methylated amorphous SiO2 (a model of SiOCH), with 2.8 Si-CH3 and 1.4 OH per nm², reaction O-H* + Si(OH)(OtBu)3 → O-Si(OH)(OtBu)2* + tBuOH (Si(OH)(OtBu)3 = tris(tert-butoxy)(hydroxy)silane), 1.45 nm² cell, gas at 10 Pa by transition-state theory on r2SCAN+rVV10 (remark: this method missed its lab check on sticking probabilities; one patch of a glass that a learned potential made; the slab may have a lower form) → log10 of the net rate per site in s⁻¹, ignoring competing reactions (150 °C) -5.8, log10 of the net rate per site in s⁻¹, ignoring competing reactions (250 °C) -5.5, log10 of the net rate per site in s⁻¹, ignoring competing reactions (350 °C) -5.3, log10 of the net rate per site in s⁻¹, ignoring competing reactions (450 °C) -5.1